formula; case; method; remark; E_seg at the most stable site (reference: most stable site in bulk Ru, negative = bound) [eV]
C-doped (10-12)[1-210] symmetric tilt grain boundary in hcp Ru; solute coverage 1.46 atoms/nm²; r2SCAN; this method missed its lab check; -0.82